* Si2H6 adsorbed on Mo(110) with an I precoverage of 5.3 nm⁻², supercell area of 1.12 nm²: rev-vdW-DF2 (remark: an adsorbed state may be short-lived; only a state on top of the layer, and a chemisorbed one may have been missed; it may split as it lands) maximum Si-H bond length within the adsorbate 1.50 angstrom, adsorbate Si–Si bond length 2.35 angstrom